Computed values

| Compound | Symmetry | Method | Result |
|---|---|---|---|
| Hf4Mg2N | P-3m1 | DFT (r2SCAN) | calculated density 9.47 g cm⁻³; energy above the convex hull of competing phases 72 meV/atom; E_coh 5.39 eV atom⁻¹; DOS at the Fermi level 0.73 per eV per atom |
| CsCuPo3Th | P21/m | r²SCAN+rVV10 | calculated density 7.40 g cm⁻³; E_coh 3.97 eV atom⁻¹ |
| As2CsTa | C2/c | r²SCAN+rVV10 | calculated density 5.37 g cm⁻³; energy above the convex hull of competing phases 256 meV/atom; E_coh 4.19 eV atom⁻¹ |
| Ir3LaNi2 | Cm | DFT (r2SCAN) | calculated density 13.84 g cm⁻³; energy above the convex hull of competing phases 339 meV/atom; E_coh 5.88 eV atom⁻¹; DOS at the Fermi level 0.98 per eV per atom |